Calculated properties

Q: What does r²SCAN+rVV10 give for Pt-site Ir in a sheet of PtSe<sub>4</sub> (1 out of 4)?
A: The work function is 5.24 eV.

Task: estimate the EV93 result for a (101)-cut slab of MgSc<sub>4</sub>Ag (thickness ≈ 13 Å, Y substituted for the outermost Sc).
Answer: N(E) within ~0.2 eV of E<sub>F</sub> 1.551 states/eV per atom

Q: What does r2SCAN give for neutral interstitial H in Y<sub>8</sub>PtSe<sub>3</sub>S<sub>4</sub> (R-3m) (32 atoms/cell)?
A: The N(E) within ~0.4 eV of E<sub>F</sub> is 0.407 states/eV per atom.

Q: What does SG4 give for CaPd<sub>2</sub>Ga<sub>3</sub> (P6/mmm)?
A: The N(E) within ~0.4 eV of E<sub>F</sub> is 0.435 states/eV per atom.